Relaxed structures from a DFT study of RuCp2 adsorbed on GaN(10-10), with one OH on each top Ga and one H on each top N

They can include metastable forms and reference structures, such as a clean host or a free molecule. Learned potentials proposed many of the starting structures, and made any amorphous part.

A slab (C10Ga48H34N48O12Ru), relaxed in r2SCAN+rVV10 with the first 66 atoms held:
153
Lattice="10.8451 0 0 -4.9375 9.0948 0 0 0 35" pbc="T T F"
H 3.904 1.335 5
H 6.695 2.85 5.001
H -1.358 4.366 5.001
H 1.434 5.881 5.001
H 4.227 7.397 5
H -3.826 8.913 5
O 1.875 0.175 5.474
O 4.667 1.692 5.474
O 7.458 3.207 5.474
O -0.595 4.723 5.474
O 2.197 6.238 5.474
O 4.99 7.754 5.474
H 8.355 1.286 6.27
H 0.302 2.801 6.27
H 3.094 4.317 6.27
H 5.886 5.833 6.27
H -2.167 7.349 6.27
H 0.626 8.865 6.27
Ga 1.416 0.73 7.147
Ga 4.208 2.245 7.147
Ga 7 3.761 7.147
Ga -1.053 5.277 7.147
Ga 1.739 6.793 7.147
Ga 4.531 8.308 7.147
N 8.535 0.926 7.213
N 0.482 2.442 7.213
N 3.275 3.957 7.213
N 6.067 5.473 7.213
N -1.986 6.989 7.213
N 0.806 8.505 7.213
Ga 6.812 0.773 8.089
N 3.098 0.956 8.089
Ga -1.241 2.288 8.089
N 5.89 2.471 8.09
Ga 1.551 3.804 8.089
N -2.163 3.987 8.09
Ga 4.343 5.32 8.089
N 0.629 5.503 8.089
Ga -3.71 6.836 8.089
N 3.421 7.019 8.089
Ga -0.918 8.352 8.089
N -4.632 8.535 8.089
Ga 0.002 0.001 9.917
N 7.124 0.199 9.915
Ga 2.794 1.516 9.917
N -0.929 1.715 9.915
Ga 5.586 3.032 9.918
N 1.863 3.231 9.915
Ga -2.467 4.548 9.918
N 4.656 4.747 9.915
Ga 0.325 6.064 9.917
N -3.397 6.262 9.915
Ga 3.117 7.58 9.917
N -0.605 7.778 9.915
Ga 5.424 0.001 10.837
N 1.702 0.199 10.839
Ga 8.216 1.518 10.838
N 4.494 1.715 10.839
Ga 0.163 3.033 10.837
N 7.285 3.231 10.84
Ga 2.955 4.549 10.837
N -0.767 4.746 10.839
Ga 5.747 6.064 10.838
N 2.025 6.262 10.839
Ga -2.306 7.58 10.837
N 4.817 7.778 10.839
Ga 1.395 0.758 12.671
N 8.523 0.958 12.67
Ga 4.19 2.275 12.67
N 0.462 2.469 12.671
Ga 6.982 3.791 12.673
N 3.262 3.988 12.664
Ga -1.073 5.305 12.67
N 6.054 5.505 12.669
Ga 1.722 6.824 12.669
N -2.005 7.017 12.667
Ga 4.513 8.339 12.672
N 0.791 8.535 12.665
Ga 6.82 0.759 13.585
N 3.098 0.954 13.586
Ga -1.234 2.272 13.603
N 5.89 2.473 13.596
Ga 1.56 3.791 13.578
N -2.163 3.986 13.599
Ga 4.352 5.306 13.586
N 0.63 5.503 13.584
Ga -3.703 6.823 13.593
N 3.423 7.019 13.593
Ga -0.911 8.336 13.581
N -4.634 8.537 13.6
Ga -0.006 0.017 15.429
N 7.124 0.197 15.407
Ga 2.785 1.53 15.41
N 9.909 1.712 15.444
Ga 5.578 3.048 15.421
N 1.87 3.23 15.396
Ga -2.471 4.564 15.423
N 4.66 4.747 15.413
Ga 0.32 6.077 15.406
N -3.397 6.26 15.424
Ga 3.109 7.596 15.417
N -0.608 7.771 15.403
N 1.723 0.168 16.292
N 4.511 1.68 16.288
N 7.303 3.207 16.305
Ga 2.97 4.517 16.343
N -0.741 4.715 16.29
N 2.043 6.23 16.285
N 4.831 7.752 16.304
Ga 0.498 9.057 16.345
Ga 8.212 1.485 16.375
Ga 0.195 3.001 16.363
Ga 5.76 6.037 16.359
Ga -2.288 7.552 16.358
H 1.525 0.537 17.229
H 4.293 2.019 17.232
H 7.1 3.562 17.246
H -0.933 5.094 17.223
H 1.831 6.574 17.228
H 4.634 8.089 17.252
O 8.284 0.735 18.038
O 0.566 2.324 18.006
O 3.184 3.824 18.015
O 5.937 5.333 18.032
O -2.037 6.865 18.028
O 0.71 8.35 18.01
H 1.305 2.803 18.41
H 1.472 8.781 18.424
H 3.913 4.25 18.483
H 6.671 5.718 18.528
H -1.291 7.299 18.468
H 8.495 1.344 18.759
H 5.951 2.33 18.823
H -1.507 3.953 18.84
C 5.973 2.366 19.901
C -1.54 3.912 19.916
H -0.591 1.935 20.339
H 5.137 4.393 20.357
H 6.822 0.365 20.463
H -2.444 5.88 20.471
C -1.062 2.83 20.717
C 5.525 3.453 20.714
C 6.433 1.325 20.766
C -2.037 4.931 20.784
Ru 7.642 3.113 21.087
C 6.269 1.768 22.113
C 5.707 3.081 22.08
C -1.268 3.178 22.085
C -1.867 4.475 22.127
H -1.008 2.573 22.94
H 5.466 3.688 22.939
H 6.522 1.207 22.998
H -2.141 5.018 23.019

A slab (C10Ga48H34N48O12Ru), relaxed in r2SCAN+rVV10 with the first 66 atoms held:
153
Lattice="10.8451 0 0 -4.9375 9.0948 0 0 0 35" pbc="T T F"
H 3.904 1.335 5
H 6.695 2.85 5.001
H -1.358 4.366 5.001
H 1.434 5.881 5.001
H 4.227 7.397 5
H -3.826 8.913 5
O 1.875 0.175 5.474
O 4.667 1.692 5.474
O 7.458 3.207 5.474
O -0.595 4.723 5.474
O 2.197 6.238 5.474
O 4.99 7.754 5.474
H 8.355 1.286 6.27
H 0.302 2.801 6.27
H 3.094 4.317 6.27
H 5.886 5.833 6.27
H -2.167 7.349 6.27
H 0.626 8.865 6.27
Ga 1.416 0.73 7.147
Ga 4.208 2.245 7.147
Ga 7 3.761 7.147
Ga -1.053 5.277 7.147
Ga 1.739 6.793 7.147
Ga 4.531 8.308 7.147
N 8.535 0.926 7.213
N 0.482 2.442 7.213
N 3.275 3.957 7.213
N 6.067 5.473 7.213
N -1.986 6.989 7.213
N 0.806 8.505 7.213
Ga 6.812 0.773 8.089
N 3.098 0.956 8.089
Ga -1.241 2.288 8.089
N 5.89 2.471 8.09
Ga 1.551 3.804 8.089
N -2.163 3.987 8.09
Ga 4.343 5.32 8.089
N 0.629 5.503 8.089
Ga -3.71 6.836 8.089
N 3.421 7.019 8.089
Ga -0.918 8.352 8.089
N -4.632 8.535 8.089
Ga 0.002 0.001 9.917
N 7.124 0.199 9.915
Ga 2.794 1.516 9.917
N -0.929 1.715 9.915
Ga 5.586 3.032 9.918
N 1.863 3.231 9.915
Ga -2.467 4.548 9.918
N 4.656 4.747 9.915
Ga 0.325 6.064 9.917
N -3.397 6.262 9.915
Ga 3.117 7.58 9.917
N -0.605 7.778 9.915
Ga 5.424 0.001 10.837
N 1.702 0.199 10.839
Ga 8.216 1.518 10.838
N 4.494 1.715 10.839
Ga 0.163 3.033 10.837
N 7.285 3.231 10.84
Ga 2.955 4.549 10.837
N -0.767 4.746 10.839
Ga 5.747 6.064 10.838
N 2.025 6.262 10.839
Ga -2.306 7.58 10.837
N 4.817 7.778 10.839
Ga 1.396 0.758 12.672
N 8.523 0.958 12.669
Ga 4.189 2.276 12.669
N 0.465 2.47 12.669
Ga 6.982 3.792 12.672
N 3.258 3.986 12.664
Ga -1.072 5.306 12.671
N 6.055 5.506 12.67
Ga 1.72 6.823 12.669
N -2.004 7.018 12.671
Ga 4.514 8.339 12.671
N 0.792 8.535 12.664
Ga 6.821 0.759 13.584
N 3.098 0.956 13.59
Ga -1.233 2.275 13.595
N 5.89 2.471 13.59
Ga 1.559 3.789 13.586
N -2.164 3.989 13.599
Ga 4.35 5.306 13.58
N 0.629 5.502 13.59
Ga -3.701 6.821 13.601
N 3.421 7.019 13.589
Ga -0.908 8.339 13.583
N -4.632 8.534 13.599
Ga -0.004 0.015 15.424
N 7.129 0.199 15.407
Ga 2.787 1.531 15.414
N -0.928 1.712 15.427
Ga 5.578 3.048 15.413
N 1.864 3.227 15.411
Ga -2.474 4.564 15.426
N 4.654 4.743 15.399
Ga 0.318 6.079 15.414
N -3.398 6.263 15.441
Ga 3.109 7.595 15.413
N -0.598 7.779 15.405
N 1.722 0.168 16.297
N 4.513 1.683 16.289
N 7.301 3.202 16.293
N -0.746 4.717 16.295
N 2.044 6.231 16.288
N 4.832 7.747 16.3
Ga 0.507 9.065 16.349
Ga 8.226 1.489 16.358
Ga 0.182 3.003 16.363
Ga 2.972 4.515 16.351
Ga 5.748 6.026 16.361
Ga -2.275 7.553 16.367
H 1.524 0.536 17.234
H 4.31 2.028 17.233
H 7.091 3.547 17.236
H -0.942 5.079 17.235
H 1.84 6.577 17.231
H 4.611 8.104 17.236
O 8.366 0.772 18.025
O 0.437 2.319 18.031
O 3.198 3.856 18.034
O 5.859 5.212 17.988
O -1.922 6.923 18.035
O 0.746 8.393 18.028
H 3.992 4.265 18.414
H -1.158 7.387 18.411
H 1.156 2.776 18.488
H 1.493 8.831 18.461
H 9.072 1.155 18.561
H 6.182 5.743 18.733
H 6.368 8.114 18.735
H 4.009 6.867 19.309
C 5.827 8.142 19.67
H -2.636 5.232 19.813
C 4.593 7.481 19.978
H 5.923 3.919 20.43
C 7.698 5.243 20.764
C -4.592 8.851 20.834
H 1.237 0.358 20.914
C 6.484 4.562 21.091
Ru 6.171 6.718 21.271
C 4.263 7.782 21.333
C -2.732 5.977 21.917
H 3.389 7.436 21.862
C 5.288 8.625 21.862
H -1.85 6.595 21.988
C 6.149 4.877 22.443
H 5.325 9.026 22.863
H 5.289 4.514 22.983
C 7.157 5.751 22.954
H 7.191 6.166 23.95

A slab (C10Ga48H34N48O12Ru), relaxed in r2SCAN+rVV10 with the first 66 atoms held:
153
Lattice="10.8451 0 0 -4.9375 9.0948 0 0 0 35" pbc="T T F"
H 3.904 1.335 5
H 6.695 2.85 5.001
H -1.358 4.366 5.001
H 1.434 5.881 5.001
H 4.227 7.397 5
H -3.826 8.913 5
O 1.875 0.175 5.474
O 4.667 1.692 5.474
O 7.458 3.207 5.474
O -0.595 4.723 5.474
O 2.197 6.238 5.474
O 4.99 7.754 5.474
H 8.355 1.286 6.27
H 0.302 2.801 6.27
H 3.094 4.317 6.27
H 5.886 5.833 6.27
H -2.167 7.349 6.27
H 0.626 8.865 6.27
Ga 1.416 0.73 7.147
Ga 4.208 2.245 7.147
Ga 7 3.761 7.147
Ga -1.053 5.277 7.147
Ga 1.739 6.793 7.147
Ga 4.531 8.308 7.147
N 8.535 0.926 7.213
N 0.482 2.442 7.213
N 3.275 3.957 7.213
N 6.067 5.473 7.213
N -1.986 6.989 7.213
N 0.806 8.505 7.213
Ga 6.812 0.773 8.089
N 3.098 0.956 8.089
Ga -1.241 2.288 8.089
N 5.89 2.471 8.09
Ga 1.551 3.804 8.089
N -2.163 3.987 8.09
Ga 4.343 5.32 8.089
N 0.629 5.503 8.089
Ga -3.71 6.836 8.089
N 3.421 7.019 8.089
Ga -0.918 8.352 8.089
N -4.632 8.535 8.089
Ga 0.002 0.001 9.917
N 7.124 0.199 9.915
Ga 2.794 1.516 9.917
N -0.929 1.715 9.915
Ga 5.586 3.032 9.918
N 1.863 3.231 9.915
Ga -2.467 4.548 9.918
N 4.656 4.747 9.915
Ga 0.325 6.064 9.917
N -3.397 6.262 9.915
Ga 3.117 7.58 9.917
N -0.605 7.778 9.915
Ga 5.424 0.001 10.837
N 1.702 0.199 10.839
Ga 8.216 1.518 10.838
N 4.494 1.715 10.839
Ga 0.163 3.033 10.837
N 7.285 3.231 10.84
Ga 2.955 4.549 10.837
N -0.767 4.746 10.839
Ga 5.747 6.064 10.838
N 2.025 6.262 10.839
Ga -2.306 7.58 10.837
N 4.817 7.778 10.839
Ga 1.396 0.759 12.669
N 8.517 0.955 12.672
Ga 4.19 2.276 12.671
N 0.469 2.472 12.663
Ga 6.979 3.789 12.673
N 3.262 3.99 12.668
Ga -1.072 5.307 12.669
N 6.048 5.502 12.67
Ga 1.721 6.823 12.672
N -2.003 7.018 12.664
Ga 4.511 8.338 12.671
N 0.794 8.538 12.67
Ga 6.82 0.758 13.602
N 3.097 0.956 13.589
Ga -1.231 2.276 13.582
N 5.889 2.471 13.6
Ga 1.56 3.79 13.584
N -2.164 3.987 13.59
Ga 4.35 5.306 13.595
N 0.629 5.502 13.589
Ga -3.703 6.821 13.585
N 3.42 7.021 13.6
Ga -0.911 8.338 13.579
N -4.632 8.534 13.589
Ga -0.006 0.016 15.413
N 7.123 0.2 15.444
Ga 2.784 1.531 15.412
N -0.92 1.717 15.402
Ga 5.579 3.046 15.426
N 1.868 3.23 15.408
Ga -2.475 4.562 15.414
N 4.656 4.744 15.428
Ga 0.315 6.08 15.412
N -3.398 6.258 15.41
Ga 3.11 7.596 15.427
N -0.608 7.774 15.397
N 1.72 0.167 16.286
N 4.506 1.684 16.3
Ga 0.183 3.002 16.348
N 7.306 3.199 16.297
N -0.749 4.715 16.288
N 2.039 6.234 16.294
Ga -2.29 7.545 16.35
N 4.837 7.749 16.296
Ga 8.249 1.491 16.367
Ga 2.964 4.521 16.358
Ga 5.766 6.035 16.363
Ga 0.484 9.058 16.361
H 1.516 0.513 17.23
H 4.283 2.04 17.236
H 7.11 3.567 17.234
H -0.952 5.061 17.232
H 1.827 6.579 17.236
H 4.643 8.114 17.235
O 8.621 0.864 18.032
O 0.419 2.33 18.027
O 3.104 3.804 18.026
O 6.023 5.348 18.029
O -2.065 6.883 18.031
O 0.58 8.239 17.986
H 9.388 1.329 18.399
H -1.267 7.289 18.406
H 1.166 2.767 18.463
H 6.741 5.806 18.487
H 3.807 4.191 18.562
H 6.019 2.052 18.684
H 0.9 8.764 18.738
H 3.687 0.816 19.373
C 5.529 2.079 19.646
H 2.919 8.205 19.659
C 4.309 1.424 20.014
H 0.67 6.931 20.478
C 2.479 8.242 20.645
C 6.017 2.785 20.787
H 6.915 3.381 20.823
C 1.286 7.584 21.078
Ru 5.947 0.653 21.23
C 4.049 1.726 21.385
H 8.815 0.515 21.729
C 2.988 8.999 21.743
C 5.104 2.563 21.862
H 3.2 1.385 21.956
C 1.059 7.935 22.444
H 5.193 2.962 22.861
C 2.111 8.809 22.855
H 0.239 7.595 23.058
H 7.162 0.154 23.835

A slab (C10Ga48H34N48O12Ru), relaxed in r2SCAN+rVV10 with the first 66 atoms held:
153
Lattice="10.8451 0 0 -4.9375 9.0948 0 0 0 35" pbc="T T F"
H 3.904 1.335 5
H 6.695 2.85 5.001
H -1.358 4.366 5.001
H 1.434 5.881 5.001
H 4.227 7.397 5
H -3.826 8.913 5
O 1.875 0.175 5.474
O 4.667 1.692 5.474
O 7.458 3.207 5.474
O -0.595 4.723 5.474
O 2.197 6.238 5.474
O 4.99 7.754 5.474
H 8.355 1.286 6.27
H 0.302 2.801 6.27
H 3.094 4.317 6.27
H 5.886 5.833 6.27
H -2.167 7.349 6.27
H 0.626 8.865 6.27
Ga 1.416 0.73 7.147
Ga 4.208 2.245 7.147
Ga 7 3.761 7.147
Ga -1.053 5.277 7.147
Ga 1.739 6.793 7.147
Ga 4.531 8.308 7.147
N 8.535 0.926 7.213
N 0.482 2.442 7.213
N 3.275 3.957 7.213
N 6.067 5.473 7.213
N -1.986 6.989 7.213
N 0.806 8.505 7.213
Ga 6.812 0.773 8.089
N 3.098 0.956 8.089
Ga -1.241 2.288 8.089
N 5.89 2.471 8.09
Ga 1.551 3.804 8.089
N -2.163 3.987 8.09
Ga 4.343 5.32 8.089
N 0.629 5.503 8.089
Ga -3.71 6.836 8.089
N 3.421 7.019 8.089
Ga -0.918 8.352 8.089
N -4.632 8.535 8.089
Ga 0.002 0.001 9.917
N 7.124 0.199 9.915
Ga 2.794 1.516 9.917
N -0.929 1.715 9.915
Ga 5.586 3.032 9.918
N 1.863 3.231 9.915
Ga -2.467 4.548 9.918
N 4.656 4.747 9.915
Ga 0.325 6.064 9.917
N -3.397 6.262 9.915
Ga 3.117 7.58 9.917
N -0.605 7.778 9.915
Ga 5.424 0.001 10.837
N 1.702 0.199 10.839
Ga 8.216 1.518 10.838
N 4.494 1.715 10.839
Ga 0.163 3.033 10.837
N 7.285 3.231 10.84
Ga 2.955 4.549 10.837
N -0.767 4.746 10.839
Ga 5.747 6.064 10.838
N 2.025 6.262 10.839
Ga -2.306 7.58 10.837
N 4.817 7.778 10.839
Ga 1.398 0.759 12.672
N 8.523 0.956 12.664
Ga 4.187 2.273 12.67
N 0.469 2.473 12.669
Ga 6.982 3.792 12.67
N 3.255 3.985 12.667
Ga -1.072 5.307 12.672
N 6.051 5.504 12.666
Ga 1.718 6.821 12.671
N -2 7.021 12.67
Ga 4.513 8.338 12.67
N 0.784 8.532 12.671
Ga 6.82 0.759 13.578
N 3.097 0.955 13.599
Ga -1.232 2.275 13.586
N 5.89 2.471 13.585
Ga 1.558 3.791 13.593
N -2.162 3.987 13.593
Ga 4.349 5.305 13.582
N 0.626 5.505 13.601
Ga -3.702 6.822 13.585
N 3.421 7.018 13.586
Ga -0.912 8.335 13.603
N -4.632 8.536 13.595
Ga -0.007 0.016 15.421
N 7.129 0.198 15.395
Ga 2.789 1.532 15.423
N -0.926 1.715 15.413
Ga 5.58 3.045 15.408
N 1.863 3.229 15.425
Ga -2.477 4.565 15.417
N 4.653 4.739 15.404
Ga 0.316 6.081 15.429
N -3.398 6.261 15.406
Ga 3.107 7.594 15.409
N -0.615 7.775 15.445
N 1.717 0.176 16.305
Ga 8.228 1.485 16.343
N 4.518 1.682 16.292
N 7.303 3.198 16.285
N -0.755 4.721 16.304
Ga 5.758 6.026 16.344
N 2.045 6.231 16.291
N 4.833 7.743 16.287
Ga 0.174 3.006 16.357
Ga 2.972 4.522 16.358
Ga -2.312 7.548 16.376
Ga 0.518 9.063 16.363
H 1.513 0.53 17.247
H 4.325 2.061 17.226
H 7.092 3.543 17.228
H 1.847 6.602 17.229
H 4.615 8.081 17.23
H -0.95 5.055 17.253
O 8.439 0.786 18.012
O 0.349 2.305 18.031
O 3.228 3.838 18.029
O 5.983 5.323 18.009
O -2.249 6.8 18.04
O 0.887 8.382 18.005
H 6.754 5.755 18.408
H 1.626 8.86 18.41
H 9.165 1.211 18.486
H 1.083 2.688 18.528
H 3.974 4.274 18.466
H 3.767 0.841 18.831
H -2.048 7.411 18.763
H 6.237 8.412 18.816
C 3.715 0.831 19.907
C -4.593 8.462 19.894
H -0.451 1.417 20.319
H 2.843 2.83 20.397
H -0.318 7.942 20.397
H 7.054 6.45 20.485
C -0.085 0.473 20.691
C 3.227 1.882 20.741
C -0.776 8.856 20.742
C 6.686 7.422 20.774
Ru 2.022 0.096 21.079
C 0.082 0.115 22.062
C 3.946 0.151 22.099
C 3.372 1.46 22.098
C 6.524 7.886 22.114
H -0.152 0.738 22.911
H 3.098 2.032 22.971
H 6.761 7.332 23.009
H -0.754 8.659 22.972

A slab (C10Ga48H34N48O12Ru), relaxed in r2SCAN+rVV10 with the first 66 atoms held:
153
Lattice="10.8451 0 0 -4.9375 9.0948 0 0 0 35" pbc="T T F"
H 3.904 1.335 5
H 6.695 2.85 5.001
H -1.358 4.366 5.001
H 1.434 5.881 5.001
H 4.227 7.397 5
H -3.826 8.913 5
O 1.875 0.175 5.474
O 4.667 1.692 5.474
O 7.458 3.207 5.474
O -0.595 4.723 5.474
O 2.197 6.238 5.474
O 4.99 7.754 5.474
H 8.355 1.286 6.27
H 0.302 2.801 6.27
H 3.094 4.317 6.27
H 5.886 5.833 6.27
H -2.167 7.349 6.27
H 0.626 8.865 6.27
Ga 1.416 0.73 7.147
Ga 4.208 2.245 7.147
Ga 7 3.761 7.147
Ga -1.053 5.277 7.147
Ga 1.739 6.793 7.147
Ga 4.531 8.308 7.147
N 8.535 0.926 7.213
N 0.482 2.442 7.213
N 3.275 3.957 7.213
N 6.067 5.473 7.213
N -1.986 6.989 7.213
N 0.806 8.505 7.213
Ga 6.812 0.773 8.089
N 3.098 0.956 8.089
Ga -1.241 2.288 8.089
N 5.89 2.471 8.09
Ga 1.551 3.804 8.089
N -2.163 3.987 8.09
Ga 4.343 5.32 8.089
N 0.629 5.503 8.089
Ga -3.71 6.836 8.089
N 3.421 7.019 8.089
Ga -0.918 8.352 8.089
N -4.632 8.535 8.089
Ga 0.002 0.001 9.917
N 7.124 0.199 9.915
Ga 2.794 1.516 9.917
N -0.929 1.715 9.915
Ga 5.586 3.032 9.918
N 1.863 3.231 9.915
Ga -2.467 4.548 9.918
N 4.656 4.747 9.915
Ga 0.325 6.064 9.917
N -3.397 6.262 9.915
Ga 3.117 7.58 9.917
N -0.605 7.778 9.915
Ga 5.424 0.001 10.837
N 1.702 0.199 10.839
Ga 8.216 1.518 10.838
N 4.494 1.715 10.839
Ga 0.163 3.033 10.837
N 7.285 3.231 10.84
Ga 2.955 4.549 10.837
N -0.767 4.746 10.839
Ga 5.747 6.064 10.838
N 2.025 6.262 10.839
Ga -2.306 7.58 10.837
N 4.817 7.778 10.839
Ga 1.397 0.76 12.669
N 8.518 0.955 12.669
Ga 4.191 2.276 12.672
N 0.466 2.471 12.664
Ga 6.98 3.79 12.673
N 3.263 3.99 12.67
Ga -1.072 5.307 12.669
N 6.048 5.502 12.672
Ga 1.722 6.823 12.671
N -1.999 7.02 12.663
Ga 4.511 8.337 12.672
N 0.794 8.537 12.668
Ga 6.819 0.759 13.595
N 3.099 0.955 13.59
Ga -1.233 2.273 13.586
N 5.889 2.473 13.6
Ga 1.558 3.79 13.58
N -2.162 3.986 13.589
Ga 4.351 5.304 13.602
N 0.629 5.503 13.589
Ga -3.7 6.824 13.581
N 3.421 7.018 13.6
Ga -0.908 8.338 13.584
N -4.632 8.535 13.589
Ga -0.005 0.015 15.413
N 7.125 0.196 15.427
Ga 2.786 1.532 15.413
N -0.929 1.711 15.411
Ga 5.579 3.048 15.427
N 1.862 3.227 15.398
Ga -2.474 4.564 15.412
N 4.654 4.747 15.446
Ga 0.316 6.077 15.413
N -3.388 6.265 15.401
Ga 3.111 7.594 15.425
N -0.6 7.777 15.409
N 1.72 0.168 16.287
N 4.509 1.685 16.296
N 7.307 3.202 16.293
N -0.748 4.713 16.287
N 2.039 6.232 16.301
Ga -2.285 7.55 16.348
N 4.838 7.747 16.297
Ga 8.234 1.489 16.361
Ga 0.18 2.997 16.351
Ga 2.952 4.512 16.363
Ga 5.781 6.039 16.364
Ga 0.497 9.066 16.36
H 1.517 0.514 17.231
H 4.296 2.03 17.238
H 7.115 3.567 17.233
H -0.952 5.058 17.231
H 1.816 6.591 17.236
H 4.64 8.115 17.234
O 8.477 0.801 18.029
O 0.414 2.336 18.032
O 3.042 3.704 17.994
O 6.153 5.41 18.026
O -2.049 6.881 18.029
O 0.647 8.345 18.026
H 1.212 2.749 18.401
H 6.916 5.878 18.398
H 9.192 1.254 18.496
H -1.303 7.321 18.462
H 1.348 8.745 18.558
H 3.373 4.229 18.741
H 3.638 6.562 18.659
H 1.293 5.472 19.513
H 5.392 3.534 19.563
C 3.219 6.623 19.652
C 1.99 6.045 20.107
H 3.121 2.392 20.501
C 5.008 3.598 20.57
C 3.823 7.306 20.75
H 4.757 7.845 20.719
C 3.803 3.009 21.067
Ru 3.658 5.186 21.222
C 1.841 6.371 21.489
C 5.615 4.326 21.636
H 6.536 4.886 21.574
C 2.972 7.148 21.885
H 1.015 6.084 22.12
C 3.668 3.374 22.441
C 4.788 4.188 22.793
H 3.151 7.55 22.87
H 2.864 3.083 23.098
H 4.976 4.621 23.763

A slab (C10Ga48H34N48O12Ru), relaxed in r2SCAN+rVV10 with the first 66 atoms held:
153
Lattice="10.8451 0 0 -4.9375 9.0948 0 0 0 35" pbc="T T F"
H 3.904 1.335 5
H 6.695 2.85 5.001
H -1.358 4.366 5.001
H 1.434 5.881 5.001
H 4.227 7.397 5
H -3.826 8.913 5
O 1.875 0.175 5.474
O 4.667 1.692 5.474
O 7.458 3.207 5.474
O -0.595 4.723 5.474
O 2.197 6.238 5.474
O 4.99 7.754 5.474
H 8.355 1.286 6.27
H 0.302 2.801 6.27
H 3.094 4.317 6.27
H 5.886 5.833 6.27
H -2.167 7.349 6.27
H 0.626 8.865 6.27
Ga 1.416 0.73 7.147
Ga 4.208 2.245 7.147
Ga 7 3.761 7.147
Ga -1.053 5.277 7.147
Ga 1.739 6.793 7.147
Ga 4.531 8.308 7.147
N 8.535 0.926 7.213
N 0.482 2.442 7.213
N 3.275 3.957 7.213
N 6.067 5.473 7.213
N -1.986 6.989 7.213
N 0.806 8.505 7.213
Ga 6.812 0.773 8.089
N 3.098 0.956 8.089
Ga -1.241 2.288 8.089
N 5.89 2.471 8.09
Ga 1.551 3.804 8.089
N -2.163 3.987 8.09
Ga 4.343 5.32 8.089
N 0.629 5.503 8.089
Ga -3.71 6.836 8.089
N 3.421 7.019 8.089
Ga -0.918 8.352 8.089
N -4.632 8.535 8.089
Ga 0.002 0.001 9.917
N 7.124 0.199 9.915
Ga 2.794 1.516 9.917
N -0.929 1.715 9.915
Ga 5.586 3.032 9.918
N 1.863 3.231 9.915
Ga -2.467 4.548 9.918
N 4.656 4.747 9.915
Ga 0.325 6.064 9.917
N -3.397 6.262 9.915
Ga 3.117 7.58 9.917
N -0.605 7.778 9.915
Ga 5.424 0.001 10.837
N 1.702 0.199 10.839
Ga 8.216 1.518 10.838
N 4.494 1.715 10.839
Ga 0.163 3.033 10.837
N 7.285 3.231 10.84
Ga 2.955 4.549 10.837
N -0.767 4.746 10.839
Ga 5.747 6.064 10.838
N 2.025 6.262 10.839
Ga -2.306 7.58 10.837
N 4.817 7.778 10.839
Ga 1.399 0.76 12.671
N 8.522 0.956 12.664
Ga 4.188 2.274 12.672
N 0.47 2.474 12.668
Ga 6.981 3.792 12.67
N 3.257 3.986 12.669
Ga -1.071 5.307 12.672
N 6.05 5.503 12.665
Ga 1.72 6.822 12.672
N -1.998 7.022 12.67
Ga 4.512 8.339 12.669
N 0.788 8.534 12.671
Ga 6.821 0.76 13.583
N 3.098 0.955 13.599
Ga -1.232 2.275 13.584
N 5.889 2.472 13.59
Ga 1.559 3.791 13.595
N -2.163 3.987 13.59
Ga 4.351 5.306 13.586
N 0.628 5.505 13.599
Ga -3.703 6.822 13.581
N 3.421 7.019 13.59
Ga -0.909 8.337 13.601
N -4.632 8.535 13.589
Ga -0.007 0.016 15.413
N 7.132 0.201 15.404
Ga 2.787 1.531 15.425
N -0.924 1.715 15.408
Ga 5.579 3.047 15.415
N 1.864 3.228 15.427
Ga -2.475 4.564 15.413
N 4.656 4.743 15.411
Ga 0.318 6.08 15.426
N 7.446 6.259 15.399
Ga 3.11 7.596 15.413
N -0.607 7.779 15.442
N 1.716 0.168 16.3
Ga 8.236 1.487 16.35
N 4.514 1.685 16.297
N 7.304 3.2 16.289
N -0.752 4.718 16.294
N 2.046 6.234 16.295
N 4.836 7.747 16.287
Ga 0.173 3.005 16.358
Ga 2.974 4.52 16.362
Ga 5.764 6.031 16.351
Ga -2.306 7.543 16.363
Ga 0.517 9.07 16.366
H 1.495 0.525 17.236
H 4.316 2.052 17.234
H 7.102 3.545 17.233
H -0.962 5.063 17.237
H 1.85 6.596 17.235
H 4.632 8.093 17.231
O 8.476 0.816 18.028
O 0.314 2.29 18.026
O 3.226 3.836 18.031
O 5.993 5.372 18.034
O -2.199 6.729 17.99
O 0.872 8.438 18.033
H 6.788 5.782 18.411
H 1.634 8.903 18.412
H 9.223 1.254 18.462
H 3.943 4.293 18.491
H 1.019 2.676 18.561
H 3.256 0.534 18.714
H -1.874 7.259 18.736
H -4.034 8.394 19.334
C 2.732 0.569 19.658
H 0.162 6.737 19.779
C -3.436 9.009 19.99
H -2.12 5.442 20.454
C -0.331 6.759 20.74
C 3.18 1.282 20.81
H 4.075 1.881 20.873
C -1.542 6.088 21.097
C 1.195 0.224 21.349
Ru -1.84 8.247 21.262
C 2.232 1.066 21.856
C 0.111 7.502 21.876
H 0.997 8.116 21.923
H -4.609 8.979 21.894
C -1.849 6.418 22.452
H 2.289 1.473 22.854
C -0.826 7.291 22.935
H -2.7 6.066 23.014
H -0.77 7.716 23.925
